Calculated properties

compound, symmetry, system, experiment, theory, calculated Eg [eV]
NiPt, I41/amd, "(0 0 1) slab, 5.7 Å thick", "bulk Pt0.5Ni0.5 (alloy, disordered fcc, Fm-3m): band gap = 0 eV (a metal, no gap)", PBEsol+DMFT, 0.00